Simulation summary

Zr4SiN5 (R-3m, rhombohedral) / LDA (VWN) (remark: doubtful) / N(E) within ~0.2 eV of EF 0.371 states/eV per atom